First-principles data

| formula | space group | case | method | result |
|---|---|---|---|---|
| monoclinic fergusonite LuNbO$_4$ (110) surface | - | 14.0 Å thick film | r²SCAN+D3(BJ) | VBM depth below vacuum 5.8 eV |
| AgAuS$_2$ | C2/m | neutral missing Au atom, calculated in a cell of 36 atoms | BLYP | calculated HOMO-LUMO energy gap ΔE$_{HL}$ 0.000 eV |